Computed values

compound; symmetry; case; functional; result
BaRh3B2; P6/mmm; -; PBEsol; "lowest zone-center optical phonon frequency (negative if imaginary) 84.31 cm⁻¹; basal-plane resistivity due to electron-phonon scattering at 300 K 22.11 μΩ·cm; c-axis electron-phonon resistivity at 300 K 13.41 μΩ·cm; electron-phonon coupling parameter 0.222; average distance an electron travels between collisions at 300 K 11.70 nm"
CdSc2In; C2/m; -; SOGGA11; mean density of states in a window of roughly ±0.4 eV centred on EF 0.807 states/eV per atom
CaPdCuP2; I-4m2; -; r2SCAN; "volumetric mass density 5.628 g/cm3; average distance from each atom to its closest neighbor 2.471 Å; lattice parameter a 4.048 Å; c 9.793 Å; average distance from the Cu site to its 4 nearest neighbors 2.428 Å"
Cs5RbCl2Br4; C2/m; -; HSE06; "mean bond length at the Cs site for 6-fold coordination 3.614 Å; mean bond length at the Rb site for 6-fold coordination 3.522 Å"
Mn2C; I4/mcm; -; r2SCAN+SOC; "mean density of states in a window of roughly ±0.2 eV centred on EF 0.573 states/eV per atom; maximum local spin moment 2.709 Bohr magnetons; maximum absolute site-resolved orbital moment m_orb 0.003 Bohr magnetons"
KHI2; I4/mcm; -; r2SCAN+D3(BJ); hole effective mass mh* harmonically averaged over directions 0.766 m₀
RaSrSTe; R3m; +3% uniaxial strain along [0001], other dimensions held; r2SCAN; "lowest zone-center optical phonon frequency (negative if imaginary) 62.10 cm⁻¹; average ε∞ 4.826; zero-frequency electronic refractive index (directional average) 2.197; signed birefringence (nε − nω) 0.016"
CaYIr4; F-43m; +3% biaxial strain in the (001) plane; HSE06; lowest zone-center optical phonon frequency (negative if imaginary) -40.81 cm⁻¹